β-silicon nitride, P_Si–V_N, charge -1, spin 1/2, on the N site with 3 Si at a mean 1.74 Å, about C1 symmetry, nucleus: Si with 3 N at 1.78 to 1.83 Å, 2.82 Å from the atom with the most spin
functional: HSE
remark: this charge is never the stable one; the isotropic part lacks core polarization
²⁹Si HFC A_xx (principal value of smallest magnitude): -382 MHz
intermediate-magnitude principal value of the ²⁹Si hyperfine tensor: -382 MHz
²⁹Si principal hyperfine coupling constant of largest magnitude: -442 MHz

low quartz (silicon dioxide), Ge_Si–Ge_Si, charge -1, spin 1/2, about C1 symmetry, nucleus: Si with 4 O at 1.58 to 1.63 Å, 3.2 Å from the atom with the most spin
functional: HSE
remark: this charge is never the stable one; the isotropic part lacks core polarization
²⁹Si HFC A_xx (principal value of smallest magnitude): -19.2 MHz
intermediate-magnitude principal value of the ²⁹Si hyperfine tensor: -19.3 MHz
²⁹Si principal hyperfine coupling constant of largest magnitude: -22.4 MHz

silicon-I, Mnᵢ center, charge +2, spin 5/2, about Td symmetry, nucleus: Si with 4 Si at 2.36 to 2.43 Å and 1 Mn at 2.77 Å, 2.77 Å from the atom with the most spin, mean of 6 alike
functional: HSE
remark: the isotropic part lacks core polarization
²⁹Si HFC A_xx (principal value of smallest magnitude): -2.23 MHz
intermediate-magnitude principal value of the ²⁹Si hyperfine tensor: -2.95 MHz
²⁹Si principal hyperfine coupling constant of largest magnitude: -5.90 MHz

4H-silicon carbide, F_C–Oᵢ, 4H polytype, charge 0, spin 1/2, on the quasi-cubic site of C, about Cs symmetry, nucleus: Si with 4 C at 1.88 to 1.89 Å, 2.91 Å from the atom with the most spin, mean of 2 alike
functional: HSE
remark: probably depends on the cell's size; the isotropic part lacks core polarization
²⁹Si HFC A_xx (principal value of smallest magnitude): -15.4 MHz
intermediate-magnitude principal value of the ²⁹Si hyperfine tensor: -15.5 MHz
²⁹Si principal hyperfine coupling constant of largest magnitude: -16.1 MHz

zinc-blende Si₀.₅Ge₀.₅, P_Si–Hᵢ, an ordered alloy, charge +1, spin 1/2, about C3v symmetry, nucleus: Si with 4 Ge at 2.36 to 2.40 Å, 2.36 Å from the atom with the most spin, mean of 3 alike
functional: HSE
remark: this charge is never the stable one; the isotropic part lacks core polarization
²⁹Si HFC A_xx (principal value of smallest magnitude): 8.63 MHz
intermediate-magnitude principal value of the ²⁹Si hyperfine tensor: 10.7 MHz
²⁹Si principal hyperfine coupling constant of largest magnitude: 12.0 MHz